{"formula": "Mo2C", "sg": "Pbcn, no. 60", "case": "B hopping between interstitial positions, highest saddle point on the [001] migration path, B adjacent to 6 Mo", "xc": "r²SCAN", "lower vibrational energy ħω of B perpendicular to the migration path (host atoms fixed) [meV]": 49, "higher vibrational energy ħω of B perpendicular to the migration path (host atoms fixed) [meV]": 125}
{"formula": "VC", "sg": "Fm-3m", "case": "interstitial B, most stable site, B next to 4 C and 4 V", "xc": "r²SCAN", "remark": "run without spin, though r2SCAN would give the crystal moments", "lowest of the three local vibrational mode energies of B (host atoms fixed) [meV]": 86, "energy quantum of the second-highest of the three localised boron vibrations with the host held fixed [meV]": 86, "ħω_max of the three B modes (fixed host) [meV]": 86}
{"formula": "ZrN", "sg": "Fm-3m, no. 225", "case": "one B atom captured by the Zr monovacancy, B coordinated by 3 N", "xc": "r²SCAN", "lowest of the three local vibrational mode energies of B (host atoms fixed) [meV]": 74, "energy quantum of the second-highest of the three localised boron vibrations with the host held fixed [meV]": 95, "ħω_max of the three B modes (fixed host) [meV]": 95}